At the r2SCAN+rVV10 level, atomic F adsorbed on hydroxylated monoclinic HfO2(-111), with 2.3 terminal OH, 2.3 bridging OH and 2.3 H2O per nm² (coverage 0.76 per nm²) (remark: not checked against measurements) shows a ΔE_ads (negative means binding) of -2.77 eV and an adsorption energy relative to ½ F2 of -1.90 eV.
According to r²SCAN, an O atom (bonded to 4 In at 2.10 to 2.35 Å) in amorphous oxide of In and Zn in the atomic ratio 5:1 (defect-free, quenched sample 1) (remark: such values missed their lab check; a learned potential made the glass) has an oxygen-17 quadrupolar coupling C_Q of -3.06 MHz and a η (EFG) of 0.47.
At the PBE0-D3(BJ)//ωB97X-D3(BJ) level, the gas-phase ion-pair formation e⁻ + SiCl2(PMe3) → SiCl2⁻ + PMe3⁺ + e⁻ (remark: not checked against measurements) shows a thermodynamic threshold energy at 0 K of 7.57 eV.
At the B2GP-PLYP-D3(BJ)//ωB97X-D3(BJ) level, the gas-phase ion-pair formation e⁻ + HfCp(NMe2) → HfCp⁺ + NMe2⁻ + e⁻ (remark: not checked against measurements; a ground state's spin is unsure) shows a thermodynamic threshold energy at 0 K of 9.44 eV.
According to r²SCAN, Zr3O [R-3c] (r2SCAN structure) has a resistivity–mean free path product for transport along a, constant-λ approximation of 49.7 ×10⁻¹⁶ Ω m², a (ρ₀λ)_c, constant mean free path of 20.8 ×10⁻¹⁶ Ω m² and a ρλ (constant λ, from direction-averaged σ) of 34.0 ×10⁻¹⁶ Ω m².
According to transition-state theory on optB88-vdW//r2SCAN+rVV10, the reaction HfCl4 → HfCl3* + Cl* at a full inhibitor layer of aniline (bound by aniline + OH* → C6H6N* + H2O; 4.3 per nm²), less one molecule per cell, on a-InGaZnO4 with a surface OH coverage of 6.9 per nm² (1.16 nm² cell, gas at 10 Pa) (remark: not checked against measurements; from a constrained structure, not a true saddle; one patch of a glass that a learned potential made; the slab has a lower form; with estimated vibrations) has a log10 of the forward rate constant from the adsorbed state (s⁻¹) at 250 °C of 5.0.
According to PBEsol ΔSCF on r2SCAN+rVV10 geometries, a C atom (in C5H7O; bonded to 3 H and C; one of 2 alike) of reacted acetylacetone (enol) (split into C5H7O (on Si) and OH (on Si)) on adsorbate-free Si(100) with buckled Si-Si dimers in a p(2×2) arrangement (coverage 0.85 per nm²) (remark: not checked against measurements; other products may be lower; less sure, as electrons probably drifted into a level that the hole pulls down) has a C 1s binding energy shift relative to C bonded to 3 H and C in gas-phase Hacac (1.49 Å from its heavy neighbor) of -1.19 eV.
According to r²SCAN, Al2O3 [R-3c] (corundum-type structure, in tension along [0001], other stresses relaxed) (remark: past the first instability in r2SCAN) has a lateral strain normal to both the tensile axis and [2-1-10] at 15% elongation of -1.6 %, a lateral strain normal to both the tensile axis and [2-1-10] at 17.5% elongation of -1.6 %, a lateral strain normal to both the tensile axis and [2-1-10] at 20% elongation of -1.4 %, a lateral strain normal to both the tensile axis and [2-1-10] at 21.2% elongation of -1.3 % and a lateral strain normal to both the tensile axis and [2-1-10] at 22.5% elongation of -1.0 %.
According to r2SCAN+rVV10, a surface Mo atom (bonded to H and 10 Mo, and to Si of the adsorbate; level with the adsorbate-free surface's top heavy atom; one of 4 alike) beside the adsorbed product of the step Si2H6 → SiH3* + SiH3* on bare Mo(110) (coverage 0.89 per nm²) (remark: the product may have lower forms) has a r(Mo-H) of 1.85 Å, a d_min(Mo–Mo) of 2.71 Å, a Mo-Mo bond length (max) of 3.17 Å and a surface–adsorbate Mo–Si bond length of 2.53 Å.
According to PBEsol ΔSCF on r2SCAN+rVV10 geometries, a C atom (in C8H24N4Ta; bonded to 3 H and N; one of 8 alike) of reacted Ta(NMe2)5 (split into C8H24N4Ta (on Ru) and C2H6N (on Ru)) on Ru(0001) (clean surface) (coverage 0.99 per nm²) (remark: its lab check passed, but had no case like this; other products may be lower) has a C 1s BE (vs. EF, one-point calibration to experiment) of 285.57 eV.
At the HSE06-D3(BJ)//r2SCAN+rVV10 level, the reaction O-H* + O-SiH3* → (O)2SiH2* + H2 (later ligand exchange; following O-H* + SiH3(NiPr2) → O-SiH3* + HNiPr2; the grafted Si is bonded to one O of the surface) on OH-terminated amorphous SiO2 (4.1 OH/nm²) (1.45 nm² cell) (remark: r2SCAN+rVV10 missed its lab check on barriers; one patch of a glass that a learned potential made) shows a reaction barrier of 1.29 eV and an activation energy of the reverse reaction starting from the adsorbed products of 1.94 eV.
At the RPBE ΔSCF on r2SCAN+rVV10 geometries level, a Si atom (bonded to 3 H, and to 3 Cu of the surface) of intact adsorbed SiH3 on Cu(111) (clean surface) (coverage 1.14 per nm²) (remark: its lab check passed, but had no case like this) shows a Si 2p3/2 BE (vs. EF, one-point calibration to experiment) of 99.64 eV.
At the RPBE//r2SCAN+rVV10 level, the reaction BH3 → BH2* + H* (dissociative adsorption) on uncovered Ir(111) surface (1.02 nm² cell) (remark: not checked against measurements) shows an energy of adsorption before reaction, with negative values for bound states of -1.92 eV.
According to TASK on r2SCAN geometries, bulk InAs (F-43m) in which B substitutes for 6.25% of the In (N_B = 1.1×10²¹ cm⁻³) (periodic array of neutral dopants, at the undoped r2SCAN+rVV10 lattice, no spin-orbit coupling) (remark: not checked against measurements) has a conduction band velocity normalized to the undoped band's at the level one electron per dopant would reach (corrected for the dopant array's band folding) of 0.95, a spectral weight retained by the unfolded CB at the energy that one electron per dopant would fill it to of 83 %, a projection of the conduction band onto B atoms at the Fermi energy for one electron per dopant atom of 4.8 % and a host CB weight on the substitution site before doping (at EF for one electron per dopant) of 3.2 %.
At the HSE06 on r2SCAN geometries level, an O atom (bonded to 2 Ga and 2 Zn; to 2 Ga and 1 Zn without the defect; 3.64 Å from the defect) at an O vacancy holding one H (charge -1; as H on metal; the missing O was bonded to 2 Ga and 1 Zn; nearest metals Ga at 1.3 Å, Ga at 2.0 Å, Zn at 2.1 Å, Ga at 3.1 Å and Ga at 3.3 Å) in amorphous Ga-Zn oxide (Ga:Zn = 2:1) (remark: such values missed their lab check; a learned potential made the glass; metals trap two of the electrons, and in HSE06 such forms are almost never as stable as charge +1) shows an oxygen-17 quadrupolar coupling C_Q of 3.11 MHz.
According to LDA, Gd-doped wurtzite AlN with Gd on 16.7% of cation sites ((0001) film at +2% biaxial strain, one quasi-random Al40Gd8N48 cell, uniform polarization reversal through the layered hexagonal structure) (remark: not checked against measurements) has an energy barrier for polarization reversal of 274.4 meV per formula unit and an energy offset of the reversed-polarization state from the starting state, without dopant migration of 4.6 meV per formula unit.
According to r2SCAN+rVV10, chlorine adatom on the clean AlN (10-10) surface (coverage 1.08 per nm²) (remark: not checked against measurements) has a ΔE_ads (negative means binding) of -3.27 eV and an adsorption energy relative to ½ Cl2 of -1.96 eV.
At the rev-vdW-DF2//r2SCAN+rVV10 level, the reaction Hf(NMe2)4 → C8H23HfN4* + H* (by C-H scission; Hf(NMe2)4 = tetrakis(dimethylamido)hafnium) at a full inhibitor layer of butylphosphonic acid (bound by BuPO3H2 → PC4H10O3* + H*; 3.8 per nm²), less one molecule per cell, on bare C54-TiSi2(001) (1.57 nm² cell) (remark: not checked against measurements; the slab has a lower form) shows an apparent barrier (transition state vs. separated reactants) of 0.45 eV, an energy barrier with respect to the adsorbed state of 1.26 eV, a ΔETS, inhibited minus uninhibited surface, each at its best site of 2.70 eV and a reaction energy to the adsorbed products, relative to the separated reactants of -0.07 eV.
According to rev-vdW-DF2, Ni/Si-terminated NiSi(111) with one Si atom 2.5 Å below the surface replaced by Ge (axes b < a < c) (remark: this method missed its lab check on pure metals) has an E_f(Ge_Si) with respect to solid Ge and Si of 0.50 eV and a solute segregation energy (zero at the corresponding site 4.9 Å deep, negative where this site is more stable) of 0.04 eV.
According to r²SCAN, interstitial B in C [Fd-3m] (neutral, 1 unpaired electron) has a B-C bond length (2 nearest C atoms) of 1.57 Å, a spring constant along the B–C axis for each of the 2 nearest C atoms of 16.8 eV/Å², a distance between B and its 3rd closest C neighbor of 1.59 Å, a B–C stretching force constant for the 3rd nearest C atom of 14.0 eV/Å², a distance between B and its 4th closest C neighbour of 1.65 Å and a spring constant along the line from boron to the 4th closest carbon atom of 8.0 eV/Å².
At the r2SCAN ΔSCF on r2SCAN+rVV10 geometries level, an O atom (in C4CoO4; bonded to C; O-C 1.18 Å) of reacted Co2(CO)8 (split into 2 × C4CoO4 (on Co and Si)) on clean Si-Co-Si trilayer-terminated CoSi2(111) (coverage 0.91 per nm²) (remark: its lab check passed, but had no case like this; other products may be lower) shows an O 1s BE (vs. EF, one-point calibration to experiment) of 531.04 eV.
At the r2SCAN+rVV10 level, a substitutional I impurity (I_Te) in trigonal Te [P3121, #152] shows a nearest-neighbour distance dNN of I (neighbour: Te), charge +1 of 3.07 Å and an I dopant offset from the lattice site at q = +1 of 0.31 Å.
According to r2SCAN-D4//ωB97X-D3(BJ), the gas-phase dissociative ionization e⁻ + RuH3 → RuH2 + H⁺ + 2 e⁻ (remark: not checked against measurements) has a thermodynamic threshold energy at 0 K of 16.23 eV.
According to transition-state theory on rev-vdW-DF2//r2SCAN+rVV10, the reaction Ru(dmbd)(CO)2* + H2 → RuH(CO)2(dmbd·H)* on amorphous Si3N4 with 4.3 NH2 and 4.3 NH per nm², carrying the product of Ru(dmbd)(CO)3 → Ru(dmbd)(CO)2* + CO (1.16 nm² cell, gas at 10 Pa) (remark: not checked against measurements; a higher saddle may lie on the way; its edge-sharing tetrahedra may be unusually reactive; one patch of a glass that a learned potential made; the product can fall back, so it assumes a further step that takes 1 s; the slab has a lower form) has a log10 of net reaction events per site per second at 150 °C, disregarding competing reactions of -15.1, a log10 of net reaction events per site per second at 250 °C, disregarding competing reactions of -14.2, a log10 of net reaction events per site per second at 350 °C, disregarding competing reactions of -13.7 and a log10 of net reaction events per site per second at 450 °C, disregarding competing reactions of -13.3.